WMoO6 in Pm
functional: rev-vdW-DF2
remark: doubtful
conduction-band effective mass: 0.73 m₀

monoclinic In<sub>3</sub>Ga<sub>3</sub>Al<sub>2</sub>As<sub>8</sub> in Pm, #6
functional: PBEsol
remark: doubtful: the gap is so narrow that the bands may be inverted
conduction-band effective mass: 0.03 m₀

ScInGaN3 in P3m1
functional: PBEsol
conduction-band effective mass: 0.37 m₀

orthorhombic SnO in Pmn2<sub>1</sub>, #31
functional: PBE+D3(BJ)
conduction-band effective mass: 0.32 m₀

WSSe in P-3m1
functional: LDA
conduction-band effective mass: 0.49 m₀

orthorhombic Y<sub>2</sub>In<sub>2</sub>AlN<sub>5</sub> in Imm2, #44
functional: PBE
conduction-band effective mass: 0.19 m₀

ScSbSe2Te in R3m
functional: SCAN
remark: doubtful
conduction-band effective mass: 0.51 m₀

orthorhombic Hf<sub>2</sub>SiGeO<sub>8</sub> in Immm, #71
functional: PBEsol
conduction-band effective mass: 0.38 m₀

Ge4SnSiN8 in R3m
functional: rVV10
conduction-band effective mass: 0.18 m₀

cubic CsKMg<sub>2</sub>F<sub>6</sub> in Fm-3m, #225
functional: vdW-DF-C09
conduction-band effective mass: 0.46 m₀

trigonal MgCdZn<sub>2</sub>S<sub>4</sub> in P3m1, #156
functional: PBE
conduction-band effective mass: 0.19 m₀

In3Ga2P4As in Imm2
functional: PBEsol
conduction-band effective mass: 0.05 m₀